Calculated properties

Ba$_{2}$BiTaO$_{6}$ (barium bismuth tantalum oxide) [Pmm2] by rVV10 → lowest optical phonon at the zone centre (negative if imaginary) 23.47 cm⁻¹